Calculated properties

r2SCAN gives Cl interstitial migration in TiO2 (rutile, 1+ charge state) (remark: this method missed its lab check) an energy barrier to migration along [0 0 1] of 1.00 eV.
RPA+ on r²SCAN's orbitals predicts that O-vacancy-assisted migration of O-site S in Ga2O3 (β-phase, 2+ charge state) (remark: this method missed its lab check) has an energy barrier to migration along [0 1 0] of 2.09 eV.